Q: What does GGA-PBEsol give for Zr2CSn MAX phase(11-20) surface (P63/mmc, #194) (6.7 Å thick layer)?
A: The surface energy is 2.15 J m-2.

Q: What does GGA-PBEsol give for the (100) surface of RuRh (C2) (9.1 Å film)?
A: The surface energy is 3.19 J m-2.

Task: estimate the GGA-PBE result for Hf(0001) surface (P6/mmm, #191) (16.2 Å thick layer) (remark: doubtful: it includes the strain energy of another functional's geometry).
Answer: surface energy 1.65 J m-2

Task: estimate the GGA-PBEsol result for Cd2P3I(001) surface (C2/c, #15) (11.1 Å thick layer).
Answer: surface energy 0.73 J m-2

Task: estimate the PET-OMat-S (machine-learned potential) result for LiMgPdHg(110) surface (F-43m, #216) (6.9 Å thick layer).
Answer: surface energy 0.78 J m-2

Task: estimate the GGA-PBE result for rock salt AlAs(001) surface (13.3 Å thick layer).
Answer: surface energy 0.39 J m-2

Q: What does SevenNet-0 (machine-learned potential) give for zinc blende BP(110) surface (19.2 Å thick layer)?
A: The surface energy is 1.26 J m-2.

Task: estimate the SevenNet-0 (machine-learned potential) result for ordered Ta0.5Nb0.5C(100) surface (C2/m, #12) (11.0 Å thick layer).
Answer: surface energy 2.76 J m-2

Task: estimate the GGA-PBE result for ordered PbS0.5Te0.5(010) surface (C2/m, #12) (17.6 Å thick layer) (remark: doubtful: it includes the strain energy of another functional's geometry).
Answer: surface energy 0.19 J m-2

Task: estimate the PBEsol+D3(BJ) result for anti-CdCl2-type Cs2O(11-20) surface (18.6 Å thick layer) (remark: doubtful: it includes the strain energy of another functional's geometry).
Answer: surface energy 0.38 J m-2

Q: What does EAM (force field) give for Cu(001) surface (Fm-3m, #225) (3.6 Å thick layer)?
A: The surface energy is 1.30 J m-2.
Experimentally, Cu (Fm-3m) has a mean surface energy of 1.73 J/m² (at high temperature, in vacuum or inert gas, zero creep).

Q: What does GGA-PBE give for ε-Ag3Sn(100) surface (7.3 Å thick layer)?
A: The surface energy is 0.59 J m-2.

Task: estimate the GGA-PBEsol result for Y2C electride(11-20) surface (R-3m, #166) (5.3 Å thick layer).
Answer: surface energy 1.51 J m-2

Task: estimate the r²SCAN result for PbSiGe2(100) surface (Pmn21, #31) (8.4 Å thick layer) (remark: doubtful: it includes the strain energy of another functional's geometry).
Answer: surface energy 0.81 J m-2

Q: What does GGA-PBEsol give for SrPd2BiP(110) surface (I4mm, #107) (6.6 Å thick layer)?
A: The surface energy is 0.73 J m-2.

Task: estimate the GGA-PBE result for rock salt PbSe(001) surface (Fm-3m, #225) (15.6 Å thick layer).
Answer: surface energy 0.19 J m-2

Q: What does DFT-LDA give for beta-GaN(110) surface (11.0 Å thick layer)?
A: The surface energy is 2.18 J m-2.

Task: estimate the WC result for the (11-20) surface of CsRbF2 (R-3m) (4.2 Å film) (remark: doubtful: it includes the strain energy of another functional's geometry).
Answer: surface energy 0.20 J m-2

Q: What does SevenNet-0 (machine-learned potential) give for tetragonal SiS2(110) surface (13.3 Å thick layer)?
A: The surface energy is 0.52 J m-2.

Q: What does GGA-PBE give for PtNiGeSi(110) surface (P4mm, #99) (7.0 Å thick layer) (remark: doubtful: it includes the strain energy of another functional's geometry)?
A: The surface energy is 0.64 J m-2.

Q: What does GGA-PBEsol give for In2Bi(11-20) surface (P63/mmc, #194) (8.1 Å thick layer)?
A: The surface energy is 0.38 J m-2.

Task: estimate the r²SCAN result for Al2S3(10-10) surface (R-3c, #167) (5.2 Å thick layer).
Answer: surface energy 0.28 J m-2

Task: estimate the CHGNet 0.3.0 (machine-learned potential) result for dhcp La(0001) surface (9.1 Å thick layer).
Answer: surface energy 0.45 J m-2

Q: What does r2SCAN+SOC give for AuSn2(111) surface (Fm-3m, #225) (7.7 Å thick layer) (remark: doubtful: it includes the strain energy of another functional's geometry)?
A: The surface energy is 0.33 J m-2.

Q: What does GGA-PBEsol give for the (11-20) surface of RuCoAl4 (R-3m) (6.1 Å film)?
A: The surface energy is 1.64 J m-2.

Q: What does GGA-PBEsol give for the (100) surface of GaAl (Cmmm) (14.2 Å film)?
A: The surface energy is 0.81 J m-2.

Q: What does SevenNet-l3i5+D3(BJ) (machine-learned potential) give for Ga2AlN3(11-20) surface (P3m1, #156) (9.5 Å thick layer)?
A: The surface energy is 2.28 J m-2.

Task: estimate the GGA-PBEsol result for ordered Hg0.25Zn0.75S(11-20) surface (P3m1, #156) (3.9 Å thick layer).
Answer: surface energy 0.30 J m-2

Q: What does MACE-MPA-0 (machine-learned potential) give for Cu2InScO4(11-20) surface (P-3m1, #164) (6.6 Å thick layer)?
A: The surface energy is 0.86 J m-2.

Task: estimate the r²SCAN result for CsRbFCl(110) surface (P4mm, #99) (12.6 Å thick layer) (remark: doubtful: it includes the strain energy of another functional's geometry).
Answer: surface energy 0.10 J m-2

Task: estimate the GGA-PBE result for PdPt(100) surface (P4/nmm, #129) (8.2 Å thick layer) (remark: doubtful: it includes the strain energy of another functional's geometry).
Answer: surface energy 1.78 J m-2

Q: What does WC give for Ta3CN2(010) surface (Amm2, #38) (4.6 Å thick layer) (remark: doubtful: it includes the strain energy of another functional's geometry)?
A: The surface energy is 3.67 J m-2.